r2SCAN shifted to the HSE06 gap gives perovskite CaSnO3 a refractive index in the long-wavelength limit of 1.92, a high-frequency dielectric constant of 3.68, a refractive index at 589 nm of 1.95, an optical anisotropy Δn in the long-wavelength limit of 0.012, a Δn(589 nm) of 0.012 and an Abbe number of 36.